First-principles data

## ordered Hf0.2Zr0.8 (Immm, #71)
PET-MAD-S 1.6 (machine-learned potential) results
softest optical mode frequency at q = 0 (negative if unstable): 71.69 1/cm

## CdRh3Ca2 (R-3m, #166), in the Ca2Rh3Zn lattice
PET-OMat-S (machine-learned potential) results
remark: without LO-TO splitting
ω_max(Γ): 303 1/cm

## ordered In0.4Ga0.4Al0.2Sb (Imm2, #44)
r²SCAN+D3(BJ)-ATM results
directionally averaged hole effective mass (harmonic mean): 0.082 m₀

## BiZr2NaTe2 (R-3m, #166)
BEEF-vdW results
formation energy from the elements: -0.63 eV per atom

## ordered In0.5Ga0.5S0.5Te0.25Se0.25 (Pm, #6)
PET-MAD-S 1.6 (machine-learned potential) results
remark: doubtful: it relaxed to a cell whose proportions differ from the given one's by over 8%
incompressibility: 24 GPa

## BaBTe3 (P1)
AM05 results
directionally averaged hole effective mass (harmonic mean): 1.282 m₀

## Ru6MoTi (P4/mmm, #123)
PET-OMat-S (machine-learned potential) results
elastic constant C44: 146.7 GPa
Hill-averaged Poisson ratio: 0.305
v_L (polycrystal): 6.066 km/s
transverse elastic wave velocity in the polycrystal: 3.216 km/s
θ_D from elastic constants: 440.9 K

## CdI2-type tin diselenide, +2.25% strain applied along the [1-100] axis
r²SCAN+D3(BJ)-ATM results
E(ε) − E(0): 4.007 meV per atom
uniaxial stress (tension positive): 2.130 GPa

## PdBaO3 (P63mc, #186)
DFT-LDA results
formation energy from the elements: -1.77 eV per atom

## AlAuS2 (I-42d, #122)
HSE06 hybrid DFT results
formation energy from the elements: -0.70 eV per atom

## MgGeSe2 (R-3m)
HSE06 hybrid DFT results
calculated direct band gap: 1.542 eV

## BaCdS2O8 (R-3)
DFT (PBEsol) results
elastic constant C33: 64.84 GPa
elastic constant C44: 33.85 GPa
Hill-averaged Poisson ratio: 0.289
v_L (polycrystal): 4.481 km/s
transverse elastic wave velocity in the polycrystal: 2.441 km/s
θ_D from elastic constants: 341.4 K